With LAK on r2SCAN geometries, we obtain for an O atom (bonded to 2 In and 1 Zn; 3.57 Å from the defect) at interstitial H (charge -1; as a hydroxyl; nearest metals Ga at 2.5 Å, Zn at 2.6 Å, Ga at 2.6 Å, In at 2.8 Å and Ga at 3.0 Å) in amorphous InGaZnO4 cooled from the melt at 270 K/ps (remark: such values missed their lab check; a learned potential made the glass; metals trap two of the electrons, and in HSE06 such forms are almost never as stable as charge +1; includes a lasting rearrangement of the glass) a nuclear quadrupole coupling constant C_Q of ¹⁷O of 5.58 MHz.

With LAK on r2SCAN geometries, we obtain for an O atom (bonded to 1 In, 1 Ga and 1 Zn; 3.65 Å from the defect) at interstitial H (charge -1; as H on metal; nearest metals In at 1.8 Å, In at 2.0 Å, In at 2.9 Å, Zn at 3.0 Å and Zn at 3.0 Å) in amorphous In-Ga-Zn oxide (In:Ga:Zn = 1:1:2) (remark: such values missed their lab check; a learned potential made the glass; usually not the lowest form at this charge; includes a lasting rearrangement of the glass) a nuclear quadrupole coupling constant C_Q of ¹⁷O of 4.20 MHz.

With r2SCAN meta-GGA, we obtain for an O atom (bonded to 2 Ga and 1 Zn; 3.71 Å from the defect) at interstitial H (charge +1; as a hydroxyl; nearest metals Zn at 2.4 Å, In at 2.4 Å, Zn at 2.6 Å, Ga at 2.7 Å and Zn at 2.9 Å) in amorphous phase of In-Ga-Zn-O with 2:2:1 cation stoichiometry (remark: such values missed their lab check; a learned potential made the glass) a nuclear quadrupole coupling constant C_Q of ¹⁷O of 5.73 MHz and an asymmetry parameter η of the electric field gradient tensor of 0.60.